Simulation summary

When gaseous CoOF2 (name: difluorooxocobalt) is calculated with PBE0-D3(BJ)//ωB97X-D3(BJ) (remark: not checked against measurements; the double hybrid and the other functionals disagree), the vertical ionization energy is 12.31 eV. We ran PBE0-D3(BJ)//ωB97X-D3(BJ) on gaseous Ru(O)H2 (name: dihydridooxoruthenium) (remark: not checked against measurements) and found that its vertical ionization energy is 9.38 eV, its adiabatic ionization energy (the cation is rearranged) is 7.94 eV, its vertical electron affinity is 1.14 eV, its adiabatic electron affinity is 1.57 eV and its anion vertical detachment energy is 1.98 eV. When gaseous Al(SiH3)Cl2 (name: dichloro(silyl)aluminium) is calculated with PBE0-D3(BJ)//ωB97X-D3(BJ) (remark: not checked against measurements), the vertical ionization energy is 10.23 eV, the adiabatic ionization energy is 9.36 eV, the vertical electron affinity is 0.42 eV, the adiabatic electron affinity is 1.31 eV and the anion vertical detachment energy is 2.25 eV. When gaseous CoI2 (name: cobalt diiodide) is calculated with CCSD(T)//ωB97X-D3(BJ) (remark: not checked against measurements), the vertical ionization energy is 9.45 eV and the adiabatic electron affinity is 2.81 eV. We ran CCSD(T)//ωB97X-D3(BJ) on gaseous Sb(CF3)Cl2 (name: dichloro(trifluoromethyl)antimony) (remark: not checked against measurements) and found that its vertical ionization energy is 10.49 eV, its adiabatic ionization energy is 10.01 eV, its vertical electron affinity is 0.56 eV, its adiabatic electron affinity is 1.95 eV and its anion vertical detachment energy is 3.65 eV. We ran r2SCAN-D4//ωB97X-D3(BJ) on gaseous HfCp2 (name: bis(cyclopentadienyl)hafnium) (remark: not checked against measurements; a ground state's spin is unsure) and found that its vertical ionization energy is 5.61 eV, its adiabatic ionization energy is 5.39 eV and its vertical electron affinity is 0.29 eV. When gaseous NbH3 (name: niobium trihydride) is calculated with PBE0-D3(BJ)//ωB97X-D3(BJ) (remark: not checked against measurements; a structure keeps a stray imaginary mode), the vertical ionization energy is 8.33 eV, the adiabatic ionization energy is 8.06 eV, the vertical electron affinity is 1.24 eV and the adiabatic electron affinity is 1.39 eV. When gaseous NbF (name: niobium monofluoride) is calculated with r2SCAN-D4//ωB97X-D3(BJ) (remark: not checked against measurements; an electronic state is unsure), the vertical ionization energy is 7.52 eV. We ran PBE0-D3(BJ)//ωB97X-D3(BJ) on gaseous TiCp(NMe2)3 (name: (cyclopentadienyl)tris(dimethylamido)titanium) (remark: not checked against measurements) and found that its vertical ionization energy is 6.74 eV, its adiabatic ionization energy is 6.38 eV, its adiabatic electron affinity is 0.61 eV and its anion vertical detachment energy is 0.97 eV. We ran PBE0-D3(BJ)//ωB97X-D3(BJ) on gaseous Al(SiH3)2 (name: bis(silyl)aluminium) (remark: not checked against measurements) and found that its vertical ionization energy is 7.25 eV, its adiabatic ionization energy is 6.44 eV, its vertical electron affinity is 1.16 eV, its adiabatic electron affinity is 1.76 eV and its anion vertical detachment energy is 2.23 eV. When gaseous Ru(CO)4(NMe3) (name: tetracarbonyl(trimethylamine)ruthenium) is calculated with PBE0-D3(BJ)//ωB97X-D3(BJ) (remark: not checked against measurements), the vertical ionization energy is 7.64 eV, the adiabatic ionization energy is 6.69 eV, the adiabatic electron affinity (the anion is in loosely held pieces) is 1.10 eV and the anion vertical detachment energy (the anion is in loosely held pieces) is 2.56 eV. We ran CCSD(T)//ωB97X-D3(BJ) on gaseous TiCl3(OH) (name: trichloro(hydroxo)titanium) (remark: not checked against measurements) and found that its vertical ionization energy is 11.54 eV, its adiabatic ionization energy is 11.03 eV and its vertical electron affinity is 1.66 eV. When gaseous Ir(EtCp) (name: (ethylcyclopentadienyl)iridium) is calculated with B2GP-PLYP-D3(BJ)//ωB97X-D3(BJ) (remark: not checked against measurements), the vertical ionization energy is 6.31 eV, the adiabatic ionization energy is 6.15 eV, the vertical electron affinity is 0.99 eV, the adiabatic electron affinity is 1.08 eV and the anion vertical detachment energy is 1.24 eV. We ran B2GP-PLYP-D3(BJ)//ωB97X-D3(BJ) on gaseous TaCl4(OEt) (name: tetrachloro(ethoxo)tantalum) (remark: not checked against measurements) and found that its vertical ionization energy is 10.79 eV, its adiabatic ionization energy is 9.65 eV, its vertical electron affinity is 1.68 eV, its adiabatic electron affinity is 1.97 eV and its anion vertical detachment energy is 2.26 eV. We ran PBE0-D3(BJ)//ωB97X-D3(BJ) on gaseous TeMe(NCO) (name: (isocyanato)(methyl)tellurium) (remark: not checked against measurements) and found that its vertical ionization energy is 8.20 eV, its adiabatic ionization energy is 8.09 eV, its vertical electron affinity is 0.30 eV, its adiabatic electron affinity is 1.39 eV and its anion vertical detachment energy is 2.69 eV. When gaseous WO(OH)2 (name: dihydroxooxotungsten) is calculated with ωB97M-V//ωB97X-D3(BJ) (remark: not checked against measurements), the vertical ionization energy is 8.13 eV, the adiabatic ionization energy is 7.95 eV, the vertical electron affinity is 0.16 eV and the adiabatic electron affinity is 0.84 eV.